Simulation summary

wurtzite CoO(0001) with 5.7 bridging OH per nm² (a model of cobalt's native oxide), inhibitor layer of butylphosphonic acid (bound by BuPO3H2 → PC4H10O3* + H*), 1.40 nm² cell, 0.7 molecules per nm² / r²SCAN+rVV10 (remark: some protons have moved) / average O-Co bond length to the surface: 2.00 Å / mean Bader charge of the largest adsorbed fragment of a molecule: -1.48 e / Δμ per cell vs. the uninhibited surface (positive for positive end outward): 0.14 e Å